Task: estimate the r²SCAN+U result for EuMoF₆ [R3̄].
Answer: mean atomic volume 17.0 Å^3/atom

Q: What does r²SCAN give for Ca₈Sn₂Ge [C2/m]?
A: The mean atomic volume is 32.5 Å^3/atom.

Task: estimate the r²SCAN+rVV10 result for La₃CSb [Pm3̄m].
Answer: mean atomic volume 27.6 Å^3/atom

Q: What does r²SCAN+U give for AgCuGaF₆ [C2/c]?
A: The mean atomic volume is 13.5 Å^3/atom.

Q: What does r²SCAN give for Y₆BiP₂S₃ [C2/m]?
A: The mean atomic volume is 23.5 Å^3/atom.

Q: What does r²SCAN give for Sr₃Ga₃Si₂ [Cmcm]?
A: The mean atomic volume is 25.6 Å^3/atom.

Q: What does r²SCAN give for LiPbPuO₅ [C2/c]?
A: The mean atomic volume is 15.2 Å^3/atom.

Q: What does r²SCAN give for Sc5Ru [C2/m]?
A: The mean atomic volume is 22.2 Å^3/atom.

Task: estimate the r²SCAN+U result for Tl₂PuI₂Br₄ [C2/m].
Answer: mean atomic volume 38.6 Å^3/atom

Q: What does r²SCAN+rVV10 give for Ba₄Te₂SeS [P2/m]?
A: The mean atomic volume is 38.5 Å^3/atom.

Q: What does r²SCAN give for BaSr₂ [Cmcm]?
A: The mean atomic volume is 59.7 Å^3/atom.

Task: estimate the r²SCAN result for BaMgAgAl₂ [Imm2].
Answer: mean atomic volume 25.1 Å^3/atom

Q: What does r²SCAN give for Sc₂Co₃Al₉ [Cmcm]?
A: The mean atomic volume is 14.6 Å^3/atom.

Task: estimate the r²SCAN result for Ca₂PdZn₃Al₄ [P4̄m2].
Answer: mean atomic volume 19.1 Å^3/atom

Q: What does r²SCAN+rVV10 give for RaMg2Bi2 [P-3m1]?
A: The mean atomic volume is 35.1 Å^3/atom.

Task: estimate the r²SCAN+rVV10 result for Tl₂AgYBr₆ [P2₁/c].
Answer: mean atomic volume 31.4 Å^3/atom

Task: estimate the r²SCAN result for Sc₂RhAl₃ [P6₃/mmc].
Answer: mean atomic volume 17.1 Å^3/atom

Q: What does r²SCAN give for MgNi₃Ga₂ [P6/mmm]?
A: The mean atomic volume is 14.3 Å^3/atom.

Q: What does r²SCAN give for La₂IrZnC [P4/mmm]?
A: The mean atomic volume is 22.3 Å^3/atom.

Q: What does r²SCAN give for Pt₉Zn₂Sb [P4/mmm]?
A: The mean atomic volume is 15.4 Å^3/atom.

Task: estimate the r²SCAN result for BaSr₆Ca₅ [Immm].
Answer: mean atomic volume 51.6 Å^3/atom

Q: What does r²SCAN give for V3FeRu4 [R-3m]?
A: The mean atomic volume is 13.3 Å^3/atom.

Q: What does r²SCAN give for CaNiGe [C2/m]?
A: The mean atomic volume is 19.9 Å^3/atom.

Q: What does r²SCAN give for Ca6N3Br2Cl [P-3m1]?
A: The mean atomic volume is 19.9 Å^3/atom.

Task: estimate the r²SCAN result for Sr₁₃Al₆Ge₈O [C2/m].
Answer: mean atomic volume 28.6 Å^3/atom

Task: estimate the r²SCAN result for NASICON-type KZr₂(AsO₄)₃.
Answer: mean atomic volume 16.4 Å^3/atom

Q: What does r²SCAN give for Nb₄Ru₅Pt [C2/m]?
A: The mean atomic volume is 15.5 Å^3/atom.

Q: What does r²SCAN give for MgNi₄B [P6/mmm]?
A: The mean atomic volume is 11.4 Å^3/atom.

Q: What does r²SCAN+rVV10 give for LaPSe₄ [P2₁/m]?
A: The mean atomic volume is 28.7 Å^3/atom.

Q: What does r²SCAN give for Hf₃Si [Pm3̄n]?
A: The mean atomic volume is 19.4 Å^3/atom.

Task: estimate the r²SCAN+U+rVV10 result for Cs₂MoCl₄F₂ [C2/m].
Answer: mean atomic volume 28.0 Å^3/atom

Q: What does r²SCAN give for TaNbB4 [Immm]?
A: The mean atomic volume is 9.2 Å^3/atom.